r²SCAN predicts that wurtzite AlN with 4.17% of the anions replaced by P (stress-free, Al48P2N46 cell, lowest unconstrained path found for polarization reversal in 48 formula units) (remark: not checked against measurements) has a polarisation switching barrier of 90.1 meV per formula unit. r²SCAN gives polar orthorhombic (Pca21) ZrO2 with Ga on 3.12% of the cation sites and V on 3.12% of the cation sites (stress-free, one quasi-random Zr30GaVO64 cell, uniform polarization reversal with the polar and spacer layers swapping roles) (remark: not checked against measurements) a polarisation switching barrier of 16.6 meV per formula unit, a ΔE between final and initial polarization states, E_final − E_initial, with dopants kept on their original sites of -1.0 meV per formula unit and a half of the polarisation reversal 2P_s along the c-axis of 43.0 μC/cm². r²SCAN gives Hf0.5Zr0.5O2, polar orthorhombic phase (Pca21) ((101) film at 0% biaxial strain, one quasi-random Hf16Zr16O64 cell, uniform polarization reversal through the tetragonal structure) (remark: not checked against measurements) a polarisation switching barrier of 62.5 meV per formula unit and a half of the polarisation reversal 2P_s along the c-axis of 52.0 μC/cm². HSE06 on r²SCAN+rVV10 geometries predicts that wurtzite GaN with Zn on 16.7% of the cation sites and Si on 16.7% of the cation sites ((0001) film at +2% biaxial strain, one quasi-random Ga32Zn8Si8N48 cell, uniform polarization reversal through the layered hexagonal structure) (remark: not checked against measurements) has a polarisation switching barrier of 487.9 meV per formula unit. HSE06 on r²SCAN+rVV10 geometries predicts that Hf0.5Zr0.5O2:Se in the polar Pca21 orthorhombic phase, 3.12% anion-site substitution (stress-free, one quasi-random Hf16Zr16O62Se2 cell, lowest unconstrained path found for polarization reversal in 32 formula units) (remark: not checked against measurements; the path passes a structure below both polar states) has a polarisation switching barrier of 26.7 meV per formula unit. HSE06 on r²SCAN+rVV10 geometries gives wurtzite-structure Zn0.67Mg0.33O with 2.08% cation-site occupancy by cerium and 2.08% charge-compensating metal-site vacancies (stress-free, one quasi-random Zn30Mg16CeO48 cell, uniform polarization reversal through the layered hexagonal structure) (remark: not checked against measurements; probably an upper bound) a polarisation switching barrier of 75.8 meV per formula unit. LDA gives anion-doped polar o-HfO2 with 3.12% of the anion sites occupied by N and 1.56% of the O sites vacant as charge compensation ((001) film at -2% biaxial strain, Hf32O61N2 cell, uniform polarization reversal with the polar and spacer layers swapping roles) (remark: not checked against measurements) a polarisation switching barrier of 81.5 meV per formula unit, a ΔE between final and initial polarization states, E_final − E_initial, with dopants kept on their original sites of 41.0 meV per formula unit and a half of the polarisation reversal 2P_s along the c-axis of 59.7 μC/cm². LDA gives wurtzite AlN with Zn on 16.7% of the cation sites and Ti on 16.7% of the cation sites ((0001) film at +1% biaxial strain, one quasi-random Al32Zn8Ti8N48 cell, lowest unconstrained path found for polarization reversal in 48 formula units) (remark: not checked against measurements) a polarisation switching barrier of 73.7 meV per formula unit. HSE06 on r²SCAN+rVV10 geometries gives wurtzite GaN with 12.5% Li and 12.5% P on the cation sublattice (stress-free, one quasi-random Ga36Li6P6N48 cell, lowest unconstrained path found for polarization reversal in 48 formula units) (remark: not checked against measurements) a polarisation switching barrier of 86.8 meV per formula unit. HSE06 on r²SCAN+rVV10 geometries predicts that polar o-HfO2 with 6.25% of the cations replaced by Tb and 1.56% of the O sites left vacant as compensation (stress-free, one quasi-random Hf30Tb2O63 cell, uniform polarization reversal with oxygen crossing the cation planes, through Pbcm) (remark: not checked against measurements) has a polarisation switching barrier of 189.1 meV per formula unit. r²SCAN gives polar orthorhombic (Pca21) Hf0.5Zr0.5O2 with Zn on 6.25% of the cation sites and W on 6.25% of the cation sites (stress-free, one quasi-random Hf14Zr14Zn2W2O64 cell, uniform polarization reversal with oxygen crossing the cation planes, through Pbcm) (remark: not checked against measurements) a polarisation switching barrier of 142.8 meV per formula unit, a ΔE between final and initial polarization states, E_final − E_initial, with dopants kept on their original sites of 3.3 meV per formula unit and a half of the polarisation reversal 2P_s along the c-axis of 71.0 μC/cm². HSE06 on r²SCAN+rVV10 geometries gives polar orthorhombic (Pca21) ZrO2 with Sc on 6.25% of the cation sites and Cl on 3.12% of the anion sites (stress-free, one quasi-random Zr30Sc2O62Cl2 cell, uniform polarization reversal with oxygen crossing the cation planes, through Pbcm) (remark: not checked against measurements) a polarisation switching barrier of 136.1 meV per formula unit. HSE06 on r²SCAN+rVV10 geometries predicts that wurtzite AlN with Sr on 4.17% of the cation sites and Zr on 4.17% of the cation sites (stress-free, one quasi-random Al44Sr2Zr2N48 cell, lowest unconstrained path found for polarization reversal in 48 formula units) (remark: not checked against measurements) has a polarisation switching barrier of 74.3 meV per formula unit. r²SCAN predicts that wurtzite AlN with 4.17% Ca and 4.17% Sn on the cation sublattice (stress-free, one quasi-random Al44Ca2Sn2N48 cell, uniform polarization reversal through the layered hexagonal structure) (remark: not checked against measurements) has a polarisation switching barrier of 245.2 meV per formula unit, a ΔE between final and initial polarization states, E_final − E_initial, with dopants kept on their original sites of 3.9 meV per formula unit and a half of the polarisation reversal 2P_s along the c-axis of 130.6 μC/cm². HSE06 on r²SCAN+rVV10 geometries predicts that wurtzite AlN with 4.17% Sr and 4.17% Si on the cation sublattice (stress-free, one quasi-random Al44Sr2Si2N48 cell, uniform polarization reversal through the layered hexagonal structure) (remark: not checked against measurements) has a polarisation switching barrier of 283.1 meV per formula unit. LDA gives wurtzite AlN with Mg on 8.33% of the cation sites and Zr on 8.33% of the cation sites ((0001) film at +2% biaxial strain, one quasi-random Al40Mg4Zr4N48 cell, uniform polarization reversal through the layered hexagonal structure) (remark: not checked against measurements) a polarisation switching barrier of 161.2 meV per formula unit, a ΔE between final and initial polarization states, E_final − E_initial, with dopants kept on their original sites of 0.4 meV per formula unit and a half of the polarisation reversal 2P_s along the c-axis of 111.9 μC/cm². r²SCAN gives wurtzite AlN with Si on 6.25% of the cation sites and compensating vacancies on 2.08% of the cation sites ((0001) film at -3% biaxial strain, one quasi-random Al44Si3N48 cell, lowest unconstrained path found for polarization reversal in 48 formula units) (remark: not checked against measurements) a polarisation switching barrier of 76.2 meV per formula unit. r²SCAN+rVV10 predicts that polar o-HfO2 with 6.25% of the cations replaced by Er and 1.56% of the O sites left vacant as compensation ((001) film at +2% biaxial strain, one quasi-random Hf30Er2O63 cell, lowest unconstrained path found for polarization reversal in 32 formula units) (remark: not checked against measurements; the path passes a structure below both polar states; the saddle is unconfirmed; its saddle is one of uniform reversal) has a polarisation switching barrier of 8.9 meV per formula unit. HSE06 on r²SCAN+rVV10 geometries predicts that Ce-alloyed polar Pca2₁ HfO2 with Ce on 12.5% of cation sites ((111) film at 0% biaxial strain, one quasi-random Hf28Ce4O64 cell, uniform polarization reversal through the tetragonal structure) (remark: not checked against measurements) has a polarisation switching barrier of 57.9 meV per formula unit. LDA predicts that polar orthorhombic (Pca21) ZrO2 with Zn on 3.12% of the cation sites and compensating vacancies on 1.56% of the O sites ((001) film at 0% biaxial strain, one quasi-random Zr31ZnO63 cell, uniform polarization reversal through the tetragonal structure) (remark: not checked against measurements) has a polarisation switching barrier of 26.9 meV per formula unit, a ΔE between final and initial polarization states, E_final − E_initial, with dopants kept on their original sites of 6.9 meV per formula unit and a half of the polarisation reversal 2P_s along the c-axis of 51.5 μC/cm². PBEsol gives polar orthorhombic (Pca21) ZrO2 with La on 6.25% of the cation sites and W on 3.12% of the cation sites (stress-free, one quasi-random Zr29La2WO64 cell, lowest unconstrained path found for polarization reversal in 32 formula units) (remark: not checked against measurements) a polarisation switching barrier of 14.6 meV per formula unit. PBEsol predicts that polar orthorhombic (Pca21) HfO2 with Y on 12.5% of the cation sites and W on 6.25% of the cation sites (stress-free, one quasi-random Hf26Y4W2O64 cell, lowest unconstrained path found for polarization reversal in 32 formula units) (remark: not checked against measurements; the saddle is unconfirmed; its saddle is one of uniform reversal) has a polarisation switching barrier of 27.2 meV per formula unit. PBEsol predicts that polar orthorhombic (Pca21) ZrO2 with N on 3.12% of the anion sites and H on 3.12% of the anion sites (stress-free, Zr32O60N2H2 cell, uniform polarization reversal with the polar and spacer layers swapping roles) (remark: not checked against measurements) has a polarisation switching barrier of 51.4 meV per formula unit, a ΔE between final and initial polarization states, E_final − E_initial, with dopants kept on their original sites of 37.2 meV per formula unit and a half of the polarisation reversal 2P_s along the c-axis of 52.2 μC/cm². HSE06 on r²SCAN+rVV10 geometries gives ZnO (wurtzite), Be content 8.33% of cation sites ((0001) film at +2% biaxial strain, one quasi-random Zn44Be4O48 cell, lowest unconstrained path found for polarization reversal in 48 formula units) (remark: not checked against measurements) a polarisation switching barrier of 48.8 meV per formula unit. PBEsol gives polar o-HfO2 with 6.25% of the cations replaced by Ca and 3.12% of the O sites left vacant as compensation ((111) film at +2% biaxial strain, one quasi-random Hf30Ca2O62 cell, uniform polarization reversal with oxygen crossing the cation planes, through Pbcm) (remark: not checked against measurements) a polarisation switching barrier of 156.8 meV per formula unit, a ΔE between final and initial polarization states, E_final − E_initial, with dopants kept on their original sites of -1.7 meV per formula unit and a half of the polarisation reversal 2P_s along the c-axis of 67.6 μC/cm². r²SCAN predicts that wurtzite Al0.75Sc0.25N with 4.17% Ca and 4.17% Hf on the cation sublattice (stress-free, one quasi-random Al32Sc12Hf2Ca2N48 cell, lowest unconstrained path found for polarization reversal in 48 formula units) (remark: not checked against measurements) has a polarisation switching barrier of 64.7 meV per formula unit. HSE06 on r²SCAN+rVV10 geometries gives polar orthorhombic (Pca21) HfO2 with Al on 12.5% of the cation sites and W on 6.25% of the cation sites (stress-free, one quasi-random Hf26Al4W2O64 cell, uniform polarization reversal through the tetragonal structure) (remark: not checked against measurements; the path passes a structure below both polar states; probably an upper bound; the tetragonal structure is distorted) a polarisation switching barrier of 6.0 meV per formula unit. PBEsol predicts that Al0.67Sc0.33N (wurtzite), Y content 16.7% of cation sites ((0001) film at -1% biaxial strain, one quasi-random Al24Sc16Y8N48 cell, uniform polarization reversal through the layered hexagonal structure) (remark: not checked against measurements) has a polarisation switching barrier of 177.9 meV per formula unit and a ΔE between final and initial polarization states, E_final − E_initial, with dopants kept on their original sites of -0.5 meV per formula unit. r²SCAN+rVV10 predicts that polar orthorhombic (Pca21) Hf0.5Zr0.5O2 with Se on 6.25% of the anion sites (stress-free, one quasi-random Hf16Zr16O60Se4 cell, lowest unconstrained path found for polarization reversal in 32 formula units) (remark: not checked against measurements; the path passes a structure below both polar states) has a polarisation switching barrier of 11.0 meV per formula unit. PBEsol gives wurtzite AlN with 16.7% Li and 16.7% P on the cation sublattice (stress-free, one quasi-random Al32Li8P8N48 cell, uniform polarization reversal through the layered hexagonal structure) (remark: not checked against measurements) a polarisation switching barrier of 170.4 meV per formula unit, a ΔE between final and initial polarization states, E_final − E_initial, with dopants kept on their original sites of 4.3 meV per formula unit and a half of the polarisation reversal 2P_s along the c-axis of 136.3 μC/cm². r²SCAN gives Ti-alloyed polar Pca2₁ Hf0.5Zr0.5O2 with Ti on 12.5% of cation sites ((001) film at -2% biaxial strain, one quasi-random Hf14Zr14Ti4O64 cell, uniform polarization reversal through the tetragonal structure) (remark: not checked against measurements) a polarisation switching barrier of 72.0 meV per formula unit, a ΔE between final and initial polarization states, E_final − E_initial, with dopants kept on their original sites of 3.1 meV per formula unit and a half of the polarisation reversal 2P_s along the c-axis of 60.1 μC/cm². LDA predicts that Ti-alloyed polar Pca2₁ HfO2 with Ti on 12.5% of cation sites ((001) film at 0% biaxial strain, one quasi-random Hf28Ti4O64 cell, lowest unconstrained path found for polarization reversal in 32 formula units) (remark: not checked against measurements; the path passes a structure below both polar states) has a polarisation switching barrier of 29.6 meV per formula unit.